Calculated properties

According to RPBE on rescaled r2SCAN geometries, a free-standing 1.74 nm thick (111) film of CoSi2 (Fm-3m) (17 atomic layers, both faces Si-terminated and cut 1.53 Å above the next Si layer) (remark: this method missed its lab check on elements' work functions) has a work function of 5.45 eV.

At the rev-vdW-DF2 level, an adlayer of atomic Ti on Si/Ti-terminated Ti5Si3(0001) (1.44 nm² cell) shows a φ (coverage 0.7 nm⁻²) of 4.17 eV, a mean atoms-in-molecules (Bader) net charge per adsorbate at 0.7 per square nanometre of 0.87 e, a φ (coverage 2.8 nm⁻²) of 3.51 eV, a φ (coverage 4.2 nm⁻²) of 3.22 eV, a φ (coverage 15.3 nm⁻²) of 3.92 eV and a φ (coverage 16.0 nm⁻²) of 3.89 eV.

At the r2SCAN+rVV10 level, molybdenum (110) surface, bare before adsorption, with 7.2 × 10¹⁴ Br atoms/cm² adsorbed (0.84 nm^2 surface supercell) (remark: this method missed its lab check on level shifts) shows a work function Φ of 4.35 eV and a change in surface work function compared with the surface before modification of -0.31 eV.

At the rev-vdW-DF2 level, the Cp-covered Mo3Si(110) surface terminated by Si (cell cross-section 2.03 nm^2) shows a φ (coverage 0.5 nm⁻²) of 4.32 eV, a mean atoms-in-molecules (Bader) net charge per adsorbate at 0.5 per square nanometre of -1.19 e, a φ (coverage 1.5 nm⁻²) of 4.07 eV, a mean atoms-in-molecules (Bader) net charge per adsorbate at 1.5 per square nanometre of -0.78 e, a φ (coverage 2.0 nm⁻²) of 4.01 eV and a mean atoms-in-molecules (Bader) net charge per adsorbate at 2.0 per square nanometre of -0.73 e.

According to PBEsol on rescaled r2SCAN geometries, a self-supporting film (orientation (11-20), thickness 1.76 nm) of TaN (P-6m2) (thickness of 12 atomic planes) (remark: this method missed its lab check on elements' work functions) has a work function of 4.42 eV.

According to RPBE on rescaled r2SCAN geometries, a free-standing 0.58 nm diameter [010] nanowire of IrSi (Pnma) (6 atoms per repeat, as Ir3Si3) (remark: this method missed its lab check on elements' work functions) has a work function of 4.42 eV.

At the rev-vdW-DF2 level, CH3 adsorbed on W(110) (cell cross-section 1.14 nm^2) shows a φ (coverage 12.3 nm⁻²) of 3.93 eV and a mean atoms-in-molecules (Bader) net charge per adsorbate at 12.3 per square nanometre of -0.45 e.

At the r2SCAN+rVV10 level, an Pd(110) substrate with a pseudomorphic Co coating (1 ML coverage) (remark: the slab's magnetism may be an artefact) shows a work function Φ of 4.27 eV, a shortest distance between the first layer and substrate Pd atoms of 2.49 Å, an average Bader charge of the first-layer atoms of 0.43 e, a top-layer spin magnetic moment per atom (Hirshfeld, absolute value) of 2.32 μB and a surface-layer d-band centre with respect to the Fermi level of -1.77 eV.